Computed values

Crystal; Space group; Functional; Heat of formation [eV atom⁻¹]
Y3CuO6; P-1; N12; -2.76